Simulation summary

Crystal; Case; Functional; Remark; Average length of the stretching bonds [Å]
hydroxylated monoclinic HfO2(-111) with terminal and bridging OH densities of 2.3 and 2.3 nm⁻² respectively; "band of the Ta-Cl stretch of Cl bonded to Hf and Ta (mixed with the Ta-Cl stretch of Cl bonded to Ta; one mode per cell) at the reacting site after the step O-H* + TaCl5 → O-TaCl4* + HCl, cell area 1.3 nm²"; PBEsol; the product may have lower forms; 2.429